First-principles data

When ZnAl<sub>2</sub>GeP<sub>4</sub> [I-4] is calculated with r2SCAN meta-GGA, the calculated band gap is 1.47 eV.

We ran r2SCAN meta-GGA on Ac<sub>2</sub>NiPdIn [Pmc2<sub>1</sub>] and found that its formation enthalpy is -0.59 eV/atom.

When CaLaNiTaO6 [Pc] is calculated with r2SCAN+U, with HSE06's ε∞, the highest Γ-point phonon frequency including LO–TO splitting is 780 1/cm.

We ran r2SCAN meta-GGA on MgRe<sub>2</sub>N<sub>4</sub> [P-3m1] and found that its ρ is 10.29 g cm⁻³, its energy above the lowest-energy combination of other phases is 276 meV/atom, its atomisation energy per atom is 5.40 eV/atom and its DOS at the Fermi level is 0.09 per eV per atom.

We ran r2SCAN meta-GGA on ScHf13As14 [P63] and found that its bulk modulus B<sub>0</sub> is 132 GPa.

When KGaTe<sub>2</sub> [I4/mcm] is calculated with r2SCAN meta-GGA, the bulk modulus B<sub>0</sub> is 21 GPa.

We ran r2SCAN meta-GGA on ScPt<sub>3</sub> [R-3m] and found that its net magnetization is 0.00 Bohr magnetons per atom.

When a substitutional tin impurity at the scandium site in YScWN<sub>4</sub> [Pnma] is calculated with the study of a defect in HSE06 (with r2SCAN's lattice and size correction), the Sn donor level below the conduction band minimum (HSE06) is 0.81 eV, the HSE06 defect acceptor level above the VBM is 2.35 eV and the HSE06 depth of the defect's deepest level from the nearer band edge is 0.81 eV.